With r2SCAN+rVV10, we obtain for TiSiSe [No. 129] a bulk modulus of 74 GPa, a shear modulus of 57 GPa and a Young's modulus of 135 GPa. With r²SCAN, we obtain for PtNiGe [No. 62] a bulk modulus of 190 GPa, a shear modulus of 45 GPa and a Young's modulus of 125 GPa. Calculations on WSiO5 [No. 85] with r2SCAN+rVV10 yield a bulk modulus of 62 GPa, a shear modulus of 63 GPa and a Young's modulus of 141 GPa. With r²SCAN, we obtain for Zr7Pd13 [C2/m] a bulk modulus of 157 GPa, a shear modulus of 48 GPa and a Young's modulus of 130 GPa.